DFT results

crystal & symmetry & system & measured & method & remark & computed energy gap [eV] \\
\hline
cubic Hf3N4 & I-43d & +2.4% uniaxial strain along [111], other dimensions held & unstrained Hf3N4 (cubic Th3P4 type, I-43d): band gap 1.8 eV (nearly direct; spectroscopy combined with theory, soft X-ray spectroscopy) & HSE06 & - & 2.0 \\
Co$_3$Ru$_2$Si$_{10}$ & R$\bar{3}$m & external pressure of 5 GPa & - & r2SCAN & - & 0.0 \\
Al$_8$As$_4$GaInP$_6$ & Pm & biaxial ε$_∥$ = -1.5%, (001) plane & - & evGW@r2SCAN & - & 2.0 \\
CS14 & R-3m & at 1.5 GPa & - & r2SCAN0 & - & 4.3 \\
InNiSe$_8$Ti$_4$ & F$\bar{4}$3m & - & - & vdW-DF2 & - & 0.0 \\
arsenic selenide & Pnma & - & As2Se3 (amorphous): optical gap 1.8 eV (300 K, optical absorption) & rev-vdW-DF2 & - & 0.5 \\
PuRu$_2$ & P6$_3$/mmc & - & PuRu2 (MgCu2 type, Fd-3m): band gap 0 eV (metallic, no gap) & r2SCAN & doubtful & 0.0 \\
AlCeNi & P$\bar{6}$2m & - & - & PBEsol & - & 0.0 \\
F$_6$HgNa$_2$ & Fm$\bar{3}$m & - & - & PBEsol & - & 0.0 \\
As$_2$GaIn & P4/mmm & - & Ga0.5In0.5As (alloy, F-43m): band gap 0.81 eV & HSE06 & - & 0.0 \\
uranium arsenide & P6$_3$/mmc & initial structure: wurtzite & UAs (Fm-3m): band gap 0 eV (a metal, no gap) & HSE06 & - & 0.0 \\
ordered YHf0.5Ti0.5Zn6 & P-6m2, no. 187 & - & - & PBEsol & - & 0.0 \\